Computed values

VAu5 (P2/m) was studied in r²SCAN, where its polycrystalline P-wave velocity equals 3.372 km/s, its S-wave velocity of the polycrystalline material equals 1.404 km/s and its θ_D from the mean sound velocity equals 183.0 K.
Fe2Pd8Ag (C2/m) was studied in r²SCAN, where its polycrystalline P-wave velocity equals 4.706 km/s, its S-wave velocity of the polycrystalline material equals 2.255 km/s and its θ_D from the mean sound velocity equals 307.6 K.